Within HSE06 on r2SCAN geometries, an O atom (bonded to 1 In, 1 Ga and 1 Zn at 1.88 to 2.06 Å) in amorphous InGaZnO4 of low density (4.75 g/cm³) (defect-free, quenched sample 5) (remark: such values missed their lab check; a learned potential made the glass) is found to have a NQCC C_Q for ¹⁷O of 5.00 MHz.
An O atom (bonded to 1 In and 2 Ga at 1.91 to 2.16 Å) in amorphous In-Ga oxide (In:Ga = 2:1) (defect-free, quenched sample 2) was studied in LAK on r2SCAN geometries (remark: such values missed their lab check; a learned potential made the glass), where its NQCC C_Q for ¹⁷O equals 3.71 MHz.
Within HSE06 on r2SCAN geometries, an O atom (bonded to 2 In and 1 Ga; 3.27 Å from the defect) at interstitial H (charge +1; as a hydroxyl; nearest metals In at 2.6 Å, Ga at 2.6 Å, In at 2.7 Å, Ga at 2.8 Å and In at 2.8 Å) in amorphous In-Ga-Zn-O (In:Ga:Zn = 2:1:1) (remark: such values missed their lab check; a learned potential made the glass) is found to have a NQCC C_Q for ¹⁷O of 3.64 MHz.
Within DFT-r2SCAN, an O atom (bonded to 4 Zn; 3.41 Å from the defect) at an O vacancy (charge 0; the missing O was bonded to 4 Zn; nearest metals Zn at 1.5 Å, Zn at 1.8 Å, Zn at 1.9 Å, Zn at 2.8 Å and Zn at 3.3 Å) in amorphous In-Ga-Zn-O (In:Ga:Zn = 1:1:4) (remark: such values missed their lab check; a learned potential made the glass) is found to have a NQCC C_Q for ¹⁷O of -2.74 MHz and a η (EFG) of 0.45.
Within HSE06 on r2SCAN geometries, an O atom (bonded to 3 Ga at 1.83 to 2.05 Å) in amorphous In-Ga-Zn-O (In:Ga:Zn = 1:3:6) (defect-free, quenched sample 3) (remark: such values missed their lab check; a learned potential made the glass) is found to have a NQCC C_Q for ¹⁷O of 5.57 MHz.
An O atom (bonded to 3 Ga; 3.95 Å from the defect) at interstitial H (charge +1; as a hydroxyl; nearest metals Ga at 2.5 Å, Ga at 2.6 Å, Ga at 2.6 Å, Ga at 3.2 Å and Ga at 3.3 Å) in amorphous Ga₂O₃ was studied in DFT-r2SCAN (remark: such values missed their lab check; a learned potential made the glass), where its NQCC C_Q for ¹⁷O equals 4.84 MHz and its η (EFG) equals 0.50.
Within DFT-r2SCAN, an O atom (bonded to 4 In; 3.23 Å from the defect) at interstitial H (charge +1; as a hydroxyl; nearest metals In at 2.4 Å, Zn at 2.5 Å, In at 2.6 Å, Zn at 2.9 Å and In at 3.2 Å) in amorphous oxide of In and Zn in the atomic ratio 5:1 (remark: such values missed their lab check; a learned potential made the glass) is found to have a NQCC C_Q for ¹⁷O of 1.28 MHz and a η (EFG) of 0.49.
An O atom (bonded to 1 In, 1 Ga and 1 Zn at 1.86 to 2.13 Å) in amorphous In-Ga-Zn-O (In:Ga:Zn = 1:1:2) (defect-free, quenched sample 5) was studied in HSE06 on r2SCAN geometries (remark: such values missed their lab check; a learned potential made the glass), where its NQCC C_Q for ¹⁷O equals 4.70 MHz.
An O atom (bonded to 4 In; 2.88 Å from the defect) at an O vacancy (charge 0; the missing O was bonded to 2 In and 1 Zn; nearest metals In at 1.7 Å, In at 1.9 Å, Zn at 2.1 Å, In at 3.4 Å and In at 3.5 Å) in amorphous In-Ga-Zn-O (In:Ga:Zn = 10:1:1) was studied in LAK on r2SCAN geometries (remark: such values missed their lab check; a learned potential made the glass; it may ionize in a larger cell), where its NQCC C_Q for ¹⁷O equals -0.92 MHz.
Within r2SCAN with semicore states, an O atom (bonded to 1 Ga and 3 Zn at 1.86 to 2.17 Å) in amorphous In-Ga-Zn-O (In:Ga:Zn = 1:2:1) (defect-free, quenched sample 3) (remark: such values missed their lab check; a learned potential made the glass) is found to have a NQCC C_Q for ¹⁷O of 1.75 MHz.
An O atom (bonded to 2 In and 2 Zn at 2.04 to 2.29 Å) in amorphous In-Ga-Zn-O (In:Ga:Zn = 5:1:6) (defect-free, quenched sample 3) was studied in HSE06 on r2SCAN geometries (remark: such values missed their lab check; a learned potential made the glass), where its NQCC C_Q for ¹⁷O equals 4.06 MHz.
An O atom (bonded to 3 In and 1 Ga at 1.88 to 2.42 Å) in amorphous In-Ga-Zn-O (In:Ga:Zn = 3:1:1) (defect-free, quenched sample 1) was studied in LAK on r2SCAN geometries (remark: such values missed their lab check; a learned potential made the glass), where its NQCC C_Q for ¹⁷O equals 3.02 MHz.